Calculations on the H3PO4-aided reaction of Si(OH)3-NH2 (SiN cluster model) with liquid water to break the Si-N bond (3 further explicit waters, etchant at 1 mol/L, associative path) with LC-ωPBE-D3(BJ)/SMD//B3LYP-D4 (remark: this method missed its lab check) yield a G_rel of the reactant complex (RC) at 25 °C, with the infinitely separated reactants set to zero of -12.0 kJ mol⁻¹, a ΔG‡(TS1) vs. separated reactants (Si–O formation, 25 °C) of 21.4 kJ mol⁻¹, a Gibbs free energy of the first intermediate (adduct) relative to the separated reactants at 25 °C of -2.4 kJ mol⁻¹, a G(INT2, adduct) − G(separated reactants) at 25 °C of -7.7 kJ mol⁻¹, a Gibbs free energy of TS3 (Si-N bond cleavage) relative to the separated reactants at 25 °C of 6.0 kJ mol⁻¹ and a Gibbs free energy change from the separated reactants to the product complex at 25 °C of -65.5 kJ mol⁻¹.
With ωB97M-V//ωB97X-D3(BJ), we obtain for gaseous CoCl2Br (name: bromodichlorocobalt) a Co 3d character of the excess-electron orbital in the relaxed anion of 87 %, a Cl 3p character of the excess-electron orbital in the relaxed anion of 12 % and a √⟨r²⟩ of the excess-electron orbital at the anion's equilibrium structure of 1.1 Å.
Calculations on Pt3La7 in P63mc (r2SCAN structure) with r²SCAN with spin–orbit coupling + Boltzmann transport with a constant mean free path (remark: the same calculation in r2SCAN missed its lab check; the mean Hall coefficient's sign depends on the scattering that is assumed) yield a low-field ordinary Hall constant at 295 K for a field applied along the a direction (positive if hole-like) of 6.55 ×10⁻¹⁰ m³/C, an ordinary Hall resistivity per unit field ρ_H/B at 295 K for weak B along c (negative for electron-like conduction) of 1.59 ×10⁻¹⁰ m³/C and a low-field ordinary Hall constant at 295 K, averaged over field directions (positive if hole-like) of 4.90 ×10⁻¹⁰ m³/C.
Calculations on an O atom (bonded to 1 In, 1 Ga and 2 Zn; 2.91 Å from the defect) at an O vacancy (charge 0; the missing O was bonded to 3 In; nearest metals In at 1.6 Å, In at 2.0 Å, In at 2.2 Å, Ga at 3.0 Å and Zn at 3.2 Å) in amorphous multicomponent oxide with In, Ga and Zn cations in a mole ratio of 4:2:3 with r2SCAN meta-GGA (remark: such values missed their lab check; a learned potential made the glass) yield a NQCC C_Q for ¹⁷O of 3.02 MHz and an EFG asymmetry parameter η of 0.47.